Calculated properties

When CrIrGa2 (110) (space group Fm-3m) (4.3 Å thick) is calculated with HSE06, the calculated Eg is 0.00 eV.
When the neutral V_Co defect in HfTiIr2Co2Zn2 (space group P-4m2) (32 atoms/cell) is calculated with r2SCAN, the electronic density of states near the Fermi level (within about 0.4 eV) is 0.383 states/eV per atom.
We ran r2SCAN on Ba2Sr2Bi2S (space group I4/mmm) and found that its ΔHf is -1.52 eV/atom.
When Li6AgPdGa4Al6 (space group P-62m) is calculated with PBEsol, the ΔHf is -0.32 eV/atom.
When Hf substituting for Sc in ScPdIn5 (space group P4/mmm) (1 in 4) is calculated with SevenNet-l3i5 (machine-learned potential), the energy of substitution is 0.84 eV.
When the Tl_In defect (site 1 of 2) in In3GaAl2Sb6 (space group P2) (1 in every 6 substituted) is calculated with optB86b-vdW (remark: doubtful: it includes the strain energy of another functional's geometry), the energy of substitution is 0.60 eV.
When the Al_Cd defect in Pt5CdP (space group P4/mmm) (1 in every 4 substituted) is calculated with MGGAC, the electronic density of states near the Fermi level (within about 0.4 eV) is 0.337 states/eV per atom.
When TaNiCu (space group P-6m2) is calculated with PET-OMat-S (machine-learned potential), the bulk modulus is 189 GPa.